| Crystal | Space group | System | Method | Calculated energy band gap [eV] |
|---|---|---|---|---|
| AgCaGe₂ | P2₁/m, monoclinic | (0 1 0)-oriented surface, 6.4 Å thick film | r2SCAN+SOC | 0.00 |